Crystal; Space group; System; Functional; Remark; Result
τ4-FeAl3Si2; Pbcn; bismuth on the silicon site, 1 in 8; r²SCAN; -; energy of substitution 1.80 eV
ZnInAlTe4; I-4; hafnium on the indium site, 1 in 5; GAM; doubtful: it includes the strain energy of another functional's geometry; energy of substitution 1.31 eV
Al5Ga3As6Sb2; Cm; -; MACE-MPA-0 (machine-learned potential); -; "maximum phonon frequency at Γ (simulation cell) 330.4 cm-1; mixing energy relative to Ga4As3Sb and Al4As3Sb in the Pm structure 1.848 meV/atom"
TaNb3Se8; R3m; -; TM; doubtful: it includes the strain energy of another functional's geometry; mixing energy relative to TaSe2 and NbSe2 in the R3m structure -0.553 meV/atom